Computed values

Calculations on Mg2Pd5Ag3Au2 (space group Cm) (at 5 GPa) with r2SCAN meta-GGA yield a V/N of 15.6 Å³ per atom.